First-principles data

α-cristobalite SiO₂ (101) slab, Si-CH₃ coverage 4.9 nm⁻², etch step (*O)3Si(CH3) + HF(g) + NH3(g) → (*O)3SiF + CH4(g) + NH3(g) (HF replacing CH3, with NH3 as the proton's relay), 1.63 nm² cell; r²SCAN+rVV10; Si-F distance at the transition state (a bond that the reaction forms) 1.65 Å; N-H distance at the transition state (a bond that the reaction forms) 1.02 Å; C-H distance at the transition state (a bond that the reaction forms) 1.54 Å; F-H distance at the transition state (a bond that the reaction breaks) 2.45 Å; N-H distance at the transition state (a bond that the reaction breaks) 1.23 Å; Si-C distance at the transition state (a bond that the reaction breaks) 2.21 Å
BiSbTe₃ [No. 10], B interstitial defect (Bᵢ), an ordered alloy; r²SCAN+rVV10 with HSE06 band edges (remark: an unsure finite-size correction; a lower state may be missing; this method missed its lab check on levels); zero phonon line (electron capture at charge +3) 0.32 eV; relaxation energy (electron capture at charge +3) 0.24 eV; mean phonon energy (electron capture at charge +3) 12 meV; lower bound on the Huang Rhys factor (electron capture at charge +3) 20.4; classical barrier to nonradiative capture (electron capture at charge +3) 0.01 eV
gas-phase abstraction Rh(cod)Cp + F → Rh(cyclo[CH2CH2CHCHCH2CHCHCH])Cp + HF, cod: 1,5-cyclooctadiene; ωB97X-D3(BJ); activation entropy at 298 K and 1 bar (from separated reactants, doublet path) -121.2 J/(mol K); zero-point contribution to the activation enthalpy (from separated reactants, doublet path) -12.3 kJ/mol
a 5-atom Nb cluster on monolayer 1T-HfS2, lowest form found, unreacted with the surface; rev-vdW-DF2 (remark: the same calculation in r2SCAN+rVV10 missed its lab check; rests on an intact structure that is metastable against reacting with the surface); energy to detach one atom as an isolated adatom 0.42 eV